Simulation summary

- 4H-SiC (P63mc), Ti on Si's site next to interstitial C, 4H polytype, charge -1, spin 1/2, on the quasi-cubic site of Si, about Cs symmetry, nucleus: Si with 4 C at 1.80 to 1.90 Å, 2.62 Å from the atom with the most spin, mean of 2 alike: r2SCAN on HSE06 geometries (remark: the isotropic part lacks core polarization) Fermi-contact hyperfine coupling a for silicon-29 -143 MHz, ²⁹Si anisotropic hyperfine parameter b (with A∥ = a + 2b) -8.89 MHz
- Si, N–S defect pair (NSi–SSi), charge 0, spin 1/2, about C3v symmetry, nucleus: Si with 1 S at 2.31 Å and 3 Si at 2.33 to 2.35 Å, with the most spin, mean of 3 alike: HSE06 (remark: the cell is far too small for this state; sensitive to the k-mesh; the isotropic part lacks core polarization) Fermi-contact hyperfine coupling a for silicon-29 -16.8 MHz, ²⁹Si anisotropic hyperfine parameter b (with A∥ = a + 2b) -5.89 MHz